When the (001) surface of Hf5NbRu6 [Immm] (20.3 Å film) is calculated with BEEF-vdW (remark: doubtful: it includes the strain energy of another functional's geometry), the specific surface energy is 2.2 J/m².
When the (11-20) surface of BaCuBi [P-6m2] (4.6 Å film) is calculated with r2SCAN+SOC, the specific surface energy is 0.6 J/m².
We ran HSE06 hybrid DFT on the (10-10) surface plane of MgRuAs [P-62m] (11.6 Å thick layer) (remark: doubtful: it includes the strain energy of another functional's geometry) and found that its specific surface energy is 1.5 J/m².
We ran DFT-LDA on the (100) surface plane of ordered BaS₀.₂Se₀.₈ [Immm] (9.2 Å thick layer) (remark: doubtful: it includes the strain energy of another functional's geometry) and found that its specific surface energy is 0.7 J/m².
When the (11-20) surface plane of InSn₃ [P-6m2] (9.9 Å thick layer) is calculated with MS1 (remark: doubtful: it includes the strain energy of another functional's geometry), the specific surface energy is 0.4 J/m².
We ran HSE06 hybrid DFT on the (001) surface plane of Ti₅Co₆Ni [Immm] (17.8 Å thick layer) (remark: doubtful: it includes the strain energy of another functional's geometry) and found that its specific surface energy is 2.6 J/m².
We ran DFT-LDA on the (010) surface plane of Ti₂VSi₂Ge [Cmmm] (12.8 Å thick layer) (remark: doubtful: it includes the strain energy of another functional's geometry) and found that its specific surface energy is 1.4 J/m².
We ran PET-MAD-S 1.6 (machine-learned potential) on the (110) surface plane of Fr₂TlRhF₆ [Fm-3m] (13.1 Å thick layer) and found that its specific surface energy is 0.3 J/m².
When the (110) surface plane of Tl₄ZrTe₄ [C2/m] (4.0 Å thick layer) is calculated with DFT-LDA (remark: doubtful: it includes the strain energy of another functional's geometry), the specific surface energy is 0.5 J/m².
We ran SevenNet-0 (machine-learned potential) on the (101) surface plane of Th₂Ge [I4/mcm] (9.3 Å thick layer) and found that its specific surface energy is 1.0 J/m².
We ran r2SCAN meta-GGA on the (100) surface plane of Sc₃SnO [P4/mbm] (9.2 Å thick layer) and found that its specific surface energy is 1.3 J/m².
We ran MACE-MPA-0 (machine-learned potential) on the (110) surface plane of VNi₂Al₃ [P4/mmm] (3.9 Å thick layer) and found that its specific surface energy is 1.7 J/m².
When the (101) surface plane of Zr₄NiP [P4/mcc] (4.1 Å thick layer) is calculated with DFT (PBEsol), the specific surface energy is 1.9 J/m².
When the (10-10) surface plane of ScMnGe [P-62m] (11.3 Å thick layer) is calculated with r2SCAN meta-GGA (remark: doubtful), the specific surface energy is 1.7 J/m².
We ran DFT-LDA on the (101) surface plane of Ba₅Mg₄Ga [P4/mmm] (8.1 Å thick layer) (remark: doubtful: it includes the strain energy of another functional's geometry) and found that its specific surface energy is 0.5 J/m².
We ran vdW-DF2 on the (100) surface of Ta4FeCo [I422] (9.0 Å film) (remark: doubtful: it includes the strain energy of another functional's geometry) and found that its specific surface energy is 2.4 J/m².
We ran HISS on the (100) surface plane of Pd₂Au₅Ag₂ [C2/m] (8.5 Å thick layer) (remark: doubtful: it includes the strain energy of another functional's geometry) and found that its specific surface energy is 1.2 J/m².
When the (100) surface plane of CdZn₂S₃ [Imm2] (7.7 Å thick layer) is calculated with HSE06 hybrid DFT, the specific surface energy is 0.4 J/m².
We ran HSE06 hybrid DFT on the (110) surface plane of TaW₂Mo [F-43m] (4.5 Å thick layer) (remark: doubtful: it includes the strain energy of another functional's geometry) and found that its specific surface energy is 3.3 J/m².
We ran r2SCAN+rVV10 on the (001) surface plane of Pb₂RuBiO₆ [P2₁/c] (12.5 Å thick layer) (remark: not the ground state; doubtful: it includes the strain energy of another functional's geometry) and found that its specific surface energy is 0.8 J/m².
We ran HSE06 hybrid DFT on the (100) surface of RuNbO4 [P-421m] (9.6 Å film) and found that its specific surface energy is 1.1 J/m².
When the (001) surface of Pb3Sn2SeTe4 [I4/mmm] (15.8 Å film) is calculated with DFT (PBEsol), the specific surface energy is 0.3 J/m².
When the (10-10) surface plane of ZrAu₂Al [P6₃/mmc] (3.8 Å thick layer) is calculated with EAM (force field), the specific surface energy is 1.3 J/m².
When the (110) surface plane of Hf₂ZrIrN [Cmcm] (6.2 Å thick layer) is calculated with HSE06 hybrid DFT (remark: doubtful: it includes the strain energy of another functional's geometry), the specific surface energy is 2.1 J/m².